First-principles data

Task: estimate the DFT-HSE06 result for the (100) surface of HfZr5N5 (C2/m) (9.6 Å film) (remark: doubtful: it includes the strain energy of another functional's geometry).
Answer: surface energy σ 3.0 J/m²